At the r2SCAN meta-GGA level, MnNi4Pt (F-43m) shows a manganese site moment of 3.93 μB, a nickel site moment of 0.72 μB and a platinum site moment of 0.23 μB. At the r2SCAN meta-GGA level, UNpN4 (R-3m) shows a computed band gap of 0.00 eV.